Computed values

a single Pb adatom on the Pd(100) surface was studied in transition-state theory on PBEsol (remark: the same calculation in r2SCAN+rVV10 missed its lab check on barriers; the prefactor is assumed, and may be tenfold off), where its rate per path of exchange with a surface atom (25 °C) equals 2.6e-07 s⁻¹, its rate per path of exchange with a surface atom (100 °C) equals 0.0016 s⁻¹, its rate per path of exchange with a surface atom (250 °C) equals 33 s⁻¹ and its rate per path of exchange with a surface atom (400 °C) equals 8200 s⁻¹. Within transition-state theory on PBEsol with r²SCAN+rVV10's prefactor, a single W adatom on Cu(110) under 3% of biaxial compression (remark: not checked against measurements; the adatom is metastable, as it's lower once it enters or rearranges the surface; the adatom is partly embedded, or the surface buckles under it; the prefactor is assumed, and may be tenfold off) is found to have a rate per path of exchange with a surface atom (25 °C) of 1.2e+10 s⁻¹, a rate per path of exchange with a surface atom (100 °C) of 4.3e+10 s⁻¹ and a rate per path of exchange with a surface atom (250 °C) of 1.8e+11 s⁻¹.